When substitutional vanadium on the Si site in alpha-quartz SiO$_2$ (spin-1 center in the -1 charge state, symmetry close to C2) is calculated with r2SCAN on HSE06 geometries, the net spin on all the O atoms is 0.18 electrons, the net spin on all the Si atoms is 0.02 electrons and the net spin on all the V atoms is 1.80 electrons.